Within PET-OMat-S (machine-learned potential), Ni2PtSi [#25] is found to have a θD from elastic constants of 258.5 K.
YLuO3 [#156] (1 + 1 superlattice) was studied in MACE-MPA-0 (machine-learned potential), where its θD from elastic constants equals 354.7 K.
Cs2CdPbBr6 [#123] (1 + 1 superlattice) was studied in PBEsol, where its θD from elastic constants equals 143.9 K.
Within PET-MAD-S 1.6 (machine-learned potential), In2PSb [P-4m2] is found to have a θD from elastic constants of 229.8 K.
Cu2ScGaO4 [P-3m1] (1 + 1 superlattice) was studied in MACE-MPA-0 (machine-learned potential), where its θD from elastic constants equals 431.0 K.
Within PET-OMAD-S (machine-learned potential), SnPbCSi [#25] (1 + 1 superlattice) is found to have a θD from elastic constants of 245.7 K.
ScInGa2O6 [#164] (1 + 1 superlattice) was studied in MACE-MPA-0 (machine-learned potential), where its θD from elastic constants equals 534.0 K.
Ge2SnSiO8 [#1] (1 + 1 superlattice) was studied in MACE-MPA-0+D3(BJ) (machine-learned potential), where its θD from elastic constants equals 308.9 K.
Within MACE-MPA-0 (machine-learned potential), AgAuCu2Sn2 [#107] (1 + 1 superlattice) is found to have a θD from elastic constants of 168.4 K.
Within SevenNet-0 (machine-learned potential), ordered AlAs0.5P0.5 [#160] (2 + 2 superlattice) is found to have a θD from elastic constants of 407.1 K.
Within PBEsol, ZrHfCN [#123] is found to have a θD from elastic constants of 628.8 K.
In2IBr [Amm2] (1 + 1 superlattice) was studied in PET-OMat-S+D3(BJ) (machine-learned potential), where its θD from elastic constants equals 130.9 K.